PdSnSe4 [C2/m], started as C2/m | rev-vdW-DF2 | lowest ω$_{opt}$(Γ) (< 0 if imaginary): 76.64 1/cm
Fe$_3$Co$_4$Pd$_3$ [P3m1, #156] | MACE-MPA-0 (machine-learned potential) | lowest ω$_{opt}$(Γ) (< 0 if imaginary): 30.33 1/cm
SrTiH4 [R-3m] | r²SCAN | lowest ω$_{opt}$(Γ) (< 0 if imaginary): 126.0 1/cm
Cd$_3$Zn$_3$S$_2$Se$_4$ [P3m1, #156] | Stillinger-Weber (force field) | lowest ω$_{opt}$(Γ) (< 0 if imaginary): 36.50 1/cm
Zr$_3$FeCu [Fmmm, #69] | PET-OMat-S (machine-learned potential) | lowest ω$_{opt}$(Γ) (< 0 if imaginary): 74.71 1/cm
Mo$_3$Ru$_2$Cu$_3$ [R32, #155] | MACE-MPA-0 (machine-learned potential) | lowest ω$_{opt}$(Γ) (< 0 if imaginary): 91.04 1/cm
Ti3Mo5 [Imm2] | PET-OMAD-S (machine-learned potential) | lowest ω$_{opt}$(Γ) (< 0 if imaginary): 97.55 1/cm
GaSnBi [I4mm, #107] | PET-OMAD-S (machine-learned potential) | lowest ω$_{opt}$(Γ) (< 0 if imaginary): 36.15 1/cm